Computed values

formula	symmetry	functional	result
intermetallic Hf$_4$Pd$_{15}$In	P4/mmm, no. 123	r2SCAN	ε$_1$ at 633 nm 23; ε$_2$ at 633 nm 33
intermetallic Sc$_5$Rh$_6$Au	Immm, no. 71	r2SCAN	Im ε$_{inter}$ at ħω = 0.5 eV 55; Im ε$_{inter}$ at ħω = 0.75 eV 42; Im ε$_{inter}$ at ħω = 1 eV 40; Im ε$_{inter}$ at ħω = 1.25 eV 36; Im ε$_{inter}$ at ħω = 1.5 eV 27; Im ε$_{inter}$ at ħω = 2 eV 14
Dy4MgRh	F-43m	r2SCAN	Dy-5d N(E$_F$) per eV per Dy atom 1.01; Rh-4d N(E$_F$) per eV per Rh atom 0.18
ZrIBr	P2$_1$/m, no. 11	r2SCAN+rVV10	m$_e$*[010] 0.37 m_0; effective mass of electrons at an angle of 19° to [10−1] 1.2 m_0; effective mass of electrons at an angle of 15° to [101] 4.9 m_0
intermetallic LaY$_2$Ni	P4/mmm, no. 123	r2SCAN	width of the hyperbolic region 0.00 eV; mean imaginary part of the interband dielectric function from 800 to 2500 nm 31
lanthanum nickel silicide (LaNi$_9$Si$_3$)	C2/m, no. 12	r2SCAN	ε$_1$ at 633 nm -5.5; ε$_2$ at 633 nm 22
thallium calcium hafnium fluoride (TlCaHfF$_7$)	Cmcm, no. 63	r2SCAN	mean Bader charge on thallium atoms 0.92 e; mean Bader charge on calcium atoms 1.70 e; mean Bader charge on hafnium atoms 2.92 e; mean Bader charge on fluorine atoms -0.79 e
sodium barium tin telluride (Na$_2$BaSnTe$_4$)	I-42m, no. 121	r2SCAN+rVV10	bulk modulus K 26 GPa